{"compound": "Al3Os2", "space_group": "I4/mmm", "system": "0.2 at% Al above stoichiometry", "method": "RPBE + dilute-defect thermodynamics", "remark": "the same calculation in r2SCAN missed its lab check on diffusion in compounds; a lower path may exist; uses lower magnetic states in which it wasn't relaxed", "in-plane (⟂ c) effective diffusion activation energy at 300 °C, Os vacancy mechanism, including formation and migration terms [eV]": 3.10, "Q2V,eff (⟂ c, 300 °C), E_f,2V + Em,2V [eV]": 4.19, "effective activation energy for Os interstitial-mediated diffusion in the basal plane at 300 °C (formation + migration) [eV]": 7.27}